Within RPBE//rev-vdW-DF2, the reaction 1/2 Ni2Si(s) + Si2Cl6(g) → NiSi(s) + 3/2 SiCl4(g) (remark: not checked against measurements) is found to have a ΔE_elec of reaction of -0.27 eV, a Gibbs reaction energy at 200 °C, all gases at 1 bar each of -0.53 eV, a Gibbs reaction energy at 300 °C, all gases at 1 bar each of -0.57 eV and a Gibbs reaction energy at 400 °C, all gases at 1 bar each of -0.61 eV.
Within HSE06 on r2SCAN geometries, Ge (Fd-3m) with In on 1.56% of the Ge sites (6.8×10²⁰ cm⁻³) (periodic array of neutral dopants, at the undoped r2SCAN lattice, no spin-orbit coupling, conduction band edge taken at L) (remark: not checked against measurements; the band edge that is followed isn't the host's outermost in this method) is found to have a calculated bandgap of the undoped material of 0.734 eV.
Within LAK on r2SCAN geometries, a Zn atom (neighbours O at 1.94, 1.98, 2.06 and 2.10 Å; nearest metal Zn at 2.60 Å; 4.74 Å from the defect) at an O vacancy (charge +1; the missing O was bonded to 1 Ga and 2 Zn; nearest metals Ga at 1.8 Å, Zn at 2.1 Å, Zn at 2.2 Å, Ga at 2.9 Å and Ga at 3.3 Å) in amorphous Ga-Zn oxide (Ga:Zn = 1:1) (remark: a learned potential made the glass; this form is never the stable one in HSE06) is found to have a s-projected atomic spin population (PAW sphere) of 0.002 electrons, a spin-up minus spin-down p occupancy of the atom's PAW sphere of 0.001 electrons and an on-site d spin population (PAW sphere) of 0.001 electrons.
The reaction ZrCl* + F* + SiCl4(g) → ZrCl2* + SiFCl3(g) at a top Zr atom (originally bonded to 6 F) on amorphous ZrF4 (1.39 nm² cell) was studied in rev-vdW-DF2//r2SCAN+rVV10 (remark: not checked against measurements; a state may be metastable; one site of one small amorphous model), where its ligand uptake energy (negative = exothermic) equals 0.09 eV.
Within DD-RSH-CAM, Be incorporated on the Si sublattice (Be_Si) in alpha-N₄Si₃ (space group #159) (6c site, 4-fold coordinated by nitrogen, average site–N distance 1.73 Å) is found to have a (0/−) charge transition level above the VBM of 1.52 eV, a (0/−) charge transition level below the CBM of 5.73 eV, a (−/2−) charge transition level above the VBM of 2.37 eV and a (−/2−) charge transition level below the CBM of 4.88 eV.
the TaBr₅ + AlI₂ → TaBr₄ + AlBrI₂ reaction with all species adsorbed on Al-terminated Al₃Ta(110) was studied in harmonic transition-state theory on RPBE//rev-vdW-DF2 (remark: close to its periodic image, so may depend on the cell's size), where its log10 k_fwd (s⁻¹ per site, unit coverages) at 200 °C equals 9.1, its log10 k_fwd (s⁻¹ per site, unit coverages) at 300 °C equals 9.7, its log10 k_fwd (s⁻¹ per site, unit coverages) at 400 °C equals 10.1 and its log10 of the site-normalized backward rate constant in s⁻¹ at unit coverages, 300 °C equals -2.4.
Within r2SCAN, the self-trapped-hole peroxide state (q = +2) in a-In-Ga-Zn-O with In:Ga:Zn = 2:1:2 (residing within a few Å of an O atom with states at the top of the valence band, original first shell: 1 Zn at 1.98 Å, 2 In at 2.13 and 2.14 Å) (remark: a learned potential made the glass; not checked against measurements, and a related check on crystals missed; a single hole may be bound too weakly; one site in one model; includes a lasting rearrangement of the glass) is found to have a correlation energy U of -0.55 eV.
CH₃OH* → CH₂OH* + H* on Mo(110) already carrying 2.7 × 10¹⁴ CH₂CHCH₂/cm² (in-plane cell area 1.12 nm²) was studied in rev-vdW-DF2 (remark: not checked against measurements), where its reaction energy with each species adsorbed separately equals -0.38 eV.
the second intermediate in the aqueous cleavage of the Si-F bond of Si(OH)2F-F by acid hydrolysis with H3O⁺ (3 further explicit waters, etchant at 1 mol/L, associative path; at this point: adduct) was studied in B3LYP-D4/C-PCM, where its length of the Si–F bond to the leaving group equals 1.682 Å.
An O atom (bonded to 1 In and 2 Ga; 3.60 Å from the defect) at an O vacancy holding one H (charge +1; as H on metal; the missing O was bonded to 3 In and 1 Ga; nearest metals Ga at 1.9 Å, In at 2.2 Å, In at 2.4 Å, In at 2.6 Å and Ga at 3.6 Å) in a-InGaZnO₄ was studied in HSE06 on r2SCAN geometries (remark: such values missed their lab check; a learned potential made the glass), where its oxygen-17 quadrupolar coupling C_Q equals 5.67 MHz.
a shorted metal-ferroelectric-metal structure of Pca2_1 HfO₂(001) with Ti-terminated TiN(111) as top and bottom electrodes (4 cation planes thick, rock-salt TiN strained to fit the film, abrupt single-domain model, polarization counted from cubic fluorite, at the interface that the polarization points away from) was studied in r2SCAN+rVV10 (remark: not checked against measurements), where its vertical distance between the outermost film cations and the electrode's surface plane equals 2.77 Å, its first-layer buckling of the electrode equals 0.14 Å, its σ_Bader (electrode half next to the interface) equals 6.31 e/nm², its ⟨q_Bader⟩ of the film's outermost O atoms equals -1.40 e and its z(outermost O) − z(outermost cations) in the film (z pointing outward) equals 1.67 Å.
An O atom (bonded to 2 In and 2 Zn; 2.57 Å from the defect) at an O vacancy (charge +2; the missing O was bonded to 4 In; nearest metals In at 2.1 Å, In at 2.2 Å, In at 2.4 Å, In at 2.8 Å and Zn at 3.0 Å) in a-InZnO (In:Zn = 1:2) was studied in r2SCAN (remark: not checked against measurements; a learned potential made the glass; includes a lasting rearrangement of the glass; without the cell's charged background, about 0.2 eV higher per unit of positive charge; with the core hole its sign may differ), where its initial-state O 1s core-level shift (CLS) from the mean O binding energy in the defect-free film equals 0.19 eV and its O 1s BE shift (initial state only, same atom, defective minus pristine) equals 0.45 eV.
Within ωB97M-V/SMD//B3LYP-D4, the second intermediate in the aqueous cleavage of the Ge-S bond of Ge(OH)3-SGeH3 (a cluster model of sulfur-passivated germanium) by H2O2 (keeping its O-O bond) (3 further explicit waters, etchant at 1 mol/L, associative path; at this point: adduct) is found to have a WBI of the Ge–S bond to the leaving group of 0.34, an IAO-derived charge of the germanium center of 1.66 e and a q_IAO(leaving S) of -0.22 e.
Ca incorporated on the Hf sublattice (Ca_Hf) in monoclinic HfO₂ (μ_tot(q = 0) = 0 μB, μ_tot(q = -1) = 1 μB, q = -1 in a metastable atomic configuration) was studied in HSE06 (remark: one charge is never the lowest (negative U)), where its (0/−) charge transition level above the VBM equals 1.60 eV and its (0/−) charge transition level below the CBM equals 4.12 eV.
An O atom (bonded to 4 In; 3.48 Å from the defect) at interstitial H (charge +1; as a hydroxyl; nearest metals In at 2.7 Å, In at 2.8 Å, In at 2.8 Å, Ga at 3.0 Å and In at 3.2 Å) in a-InGaO (In:Ga = 3:1) was studied in HSE06 on r2SCAN geometries (remark: such values missed their lab check; a learned potential made the glass; includes a lasting rearrangement of the glass), where its oxygen-17 quadrupolar coupling C_Q equals 2.67 MHz.
Within RPBE on r2SCAN+rVV10 geometries, Ir adatom on free-standing 1L 1H-MoTe₂ with one V_Mo point defect (remark: not checked against measurements; a trap on the path costs more to leave; leaving the opening costs more) is found to have a through-plane migration barrier across the sheet from the landing site of 0.53 eV.
A freestanding 1.35 nm thick membrane with (110) surface orientation, made of Rh (space group #225) (10 ML thick) was studied in r2SCAN (remark: magnetic here, unlike the bulk, perhaps spuriously; functionals differ widely on its moments), where its highest atom-resolved magnetic moment equals 0.83 μB, its lowest site magnetic moment (largest moment taken as positive) equals -0.83 μB and its summed site magnetic moments Σm_i per 10-atom cell equals 0.00 μB.
Within r2SCAN+rVV10, one H2O molecule in a-SiN:H ([H] = 20 at.%, cell composition Si₄₄N₆₂H₂₆) (at one cell's bottleneck, in a ring of 9 Si and 9 N atoms, centred 1.7 Å from the nearest atom of the undisturbed glass, closest contact H to H 1.36 Å, at the transition state) (remark: the glass is a bond-switching model; for the intact gas, which may also react with the glass) is found to have a highest harmonic frequency from the guest-only partial Hessian of 3440 cm^-1, a 2nd highest harmonic normal-mode frequency of the gas species with the glass network fixed of 3190 cm^-1, a 3rd highest guest harmonic frequency in the frozen-host approximation of 1600 cm^-1, a 4th highest guest harmonic frequency in the frozen-host approximation of 930 cm^-1, a 5th highest guest harmonic frequency in the frozen-host approximation of 700 cm^-1 and a 6th highest guest harmonic frequency in the frozen-host approximation of 550 cm^-1.
the Σ75 (7-51)[11-2] symmetric tilt grain boundary in rock-salt ZrN was studied in PBEsol (remark: not checked against measurements), where its W_sep equals 3.22 J/m2.
a single Ru atom adsorbed on Ir(111) was studied in r2SCAN+rVV10 (remark: this method missed its lab check on barriers; functionals disagree on its spin), where its lowest-barrier direction's hop activation energy equals 0.247 eV.
Within rev-vdW-DF2, the (201) facet of PtSi (space group #62) (outer planes as cut: Si/Pt/Pt/Si at depths of 0.0/0.1/1.1/1.2 Å, axes: 5.7 × 3.6 × 6.0 Å) (remark: not checked against measurements) is found to have an E_surf of 1.65 J/m2.
the first transition state in the aqueous cleavage of the Si-N bond of Si(NH2)3-NHSi(OH)3 (a cluster model of silicon nitride) by HF (3 further explicit waters, etchant at 1 mol/L, associative path; at this point: Si-F forms) was studied in B3LYP-D4/C-PCM, where its length of the Si–N bond to the leaving group equals 1.718 Å, its magnitude of the imaginary vibrational frequency equals 132 cm^-1, its silicon–fluorine separation along the forming bond equals 2.495 Å and its entering group–reaction centre–leaving group angle equals 84 degrees.
the GaHF⁻ + F dissociation channel of isolated GaHF₂⁻ was studied in ωB97M-V//ωB97X-D3(BJ) (remark: not checked against measurements), where its ΔE of dissociation at 0 K equals 4.64 eV.
Within detailed balance with unit sticking on rev-vdW-DF2, CH₂NH on δ-Ni₂Si(100), Ni-terminated, in the b < a < c axis setting (remark: this method missed its lab check on binding energies) is found to have a lg(k_des/s⁻¹) at T = 200 °C of 1.9, a lg(k_des/s⁻¹) at T = 300 °C of 4.6 and a lg(k_des/s⁻¹) at T = 400 °C of 6.5.
Within RPBE//rev-vdW-DF2, *SiHCl₃ → *SiHCl₂ + *Cl on NbSi₂(10-12) (Si-terminated) (remark: the path may rise further; only an estimate, as no saddle converged) is found to have an energy of the activated complex relative to the reactant in the gas phase of 0.49 eV.
Within r2SCAN, arsenic on the phosphorus sublattice at the In-core 90° Shockley partial dislocation in InP (space group #216) (Burgers vector 1/6⟨112⟩, line along ⟨110⟩, glide plane (111), core structure: glide set, with the double-period reconstruction, one defect per 16.7 Å of line) is found to have a nearest-neighbor distance of As in bulk, q = 0 of 2.62 Å, a q_Löwdin(As), bulk, defect charge 0 of -0.26 e and a ΔV_rel (bulk, q = 0) of 5.1 Å³.
the reaction Ru(C6H6)(chd)* → Ru(cyclo[CCHCHCHCHCH])(chd)* + H* on Ru(0001) precovered with 3.8 CO per nm² (1.59 nm² cell, chd: 1,3-cyclohexadiene) was studied in harmonic transition-state theory on r2SCAN+rVV10//rev-vdW-DF2 (remark: the same calculation in rev-vdW-DF2 missed its lab check on clean surfaces' barriers), where its log10 k_fwd (s⁻¹) at 200 °C equals 3.7, its log10 k_fwd (s⁻¹) at 300 °C equals 5.4, its log10 k_fwd (s⁻¹) at 400 °C equals 6.6 and its log10 of the site-normalized backward rate constant in s⁻¹ at unit coverages, 300 °C equals -16.3.
the reaction COH* → CO* + H* on Si-terminated tetragonal WSi2(112) was studied in harmonic transition-state theory on RPBE//rev-vdW-DF2, where its log10 k_fwd (s⁻¹) at 200 °C equals 6.9, its log10 k_fwd (s⁻¹) at 300 °C equals 7.9 and its log10 k_fwd (s⁻¹) at 400 °C equals 8.7.
Within r2SCAN, a freestanding 1.13 nm thick membrane with (110) surface orientation, made of CoSi₂ (space group #225) (slab of 6 atomic layers, ordered F adlayer (5 atoms/nm²) on the top surface) (remark: not checked against measurements) is found to have a fluorine adsorption energy ΔE_ads per adatom (referenced to ½ F₂, negative if favorable, without zero-point correction) of -3.87 eV.
Within r2SCAN+rVV10//rev-vdW-DF2, the surface reaction HfHN(ads) → HfN(ads) + H(ads) on HfN(100) with mixed Hf/N termination (remark: this method puts whole depositions too far uphill; the program warned about an electronic state) is found to have a reaction energy with each species adsorbed separately of 0.50 eV.
an isolated pair of neutral Ne and Mg atoms (lowest electronic state found, relative to the separate atoms) was studied in scalar-relativistic CCSD(T) (remark: not checked against measurements), where its interaction energy ΔE_int at 0.35 Å equals 841.9 eV, its interaction energy ΔE_int at 0.4 Å equals 594.8 eV, its interaction energy ΔE_int at 0.45 Å equals 433.1 eV, its interaction energy ΔE_int at 0.5 Å equals 324.9 eV, its interaction energy ΔE_int at 0.6 Å equals 200.6 eV and its interaction energy ΔE_int at 0.7 Å equals 139.1 eV.
the lithium–potassium neutral-atom pair in isolation (lowest electronic state located, positive if the negative end points away from K) was studied in scalar-relativistic r2SCAN, where its dipole moment μ at an interatomic distance of 1.2 Å equals 4.27 D, its dipole moment μ at an interatomic distance of 1.3 Å equals 4.03 D, its dipole moment μ at an interatomic distance of 1.4 Å equals 3.79 D, its dipole moment μ at an interatomic distance of 1.5 Å equals 3.55 D, its dipole moment μ at an interatomic distance of 1.6 Å equals 3.34 D and its dipole moment μ at an interatomic distance of 1.8 Å equals 2.99 D.